Formula  System  Method  Remark  Mean formation energy per adsorbate at 8.1 per nm², referenced to CH$_{4}$(g), NH$_{3}$(g) and H$_{2}$(g) [eV]  Mean formation energy per adsorbate at 9.7 per nm², referenced to CH$_{4}$(g), NH$_{3}$(g) and H$_{2}$(g) [eV]
CN(ads) on tetragonal MoSi$_{2}$(112), Si termination  1.24 nm² cell  r2SCAN+rVV10//rev-vdW-DF2  not checked against measurements; the surface itself rearranges  3.03  3.08